Crystal & Space group & Case & Functional & Remark & Result \\
\hline
cubic Cd6Mo & Fm-3m, cubic & - & DFT (r2SCAN) & doubtful & D(E) averaged from about 0.2 eV below to about 0.2 eV above EF 0.425 states/eV per atom; spin polarization around the Fermi energy -62.82 %; maximum spin magnetic moment on a single atom 0.235 μB \\
CoGaGe & P4/nmm & +2.4% biaxial strain in the (001) plane, other dimensions held & DFT (PBEsol) & - & D(E) averaged from about 0.2 eV below to about 0.2 eV above EF 0.419 states/eV per atom; spin polarization around the Fermi energy 12.68 %; maximum spin magnetic moment on a single atom 0.570 μB; magnetocrystalline anisotropy energy (positive for an easy axis) 0.027 meV/atom; uniaxial magnetocrystalline anisotropy constant Ku (positive for easy axis) 0.295 MJ/m³; element-resolved orbital moment for the most magnetic element 0.032 μB \\
tetragonal Al5Ni2Ti & I4/mmm, tetragonal & - & hybrid DFT (HSE06) & - & D(E) averaged from about 0.2 eV below to about 0.2 eV above EF 0.177 states/eV per atom \\
Ge4SiC5 & R3m & at 2 GPa & rev-vdW-DF2 & - & D(E) averaged from about 0.2 eV below to about 0.2 eV above EF 0.160 states/eV per atom \\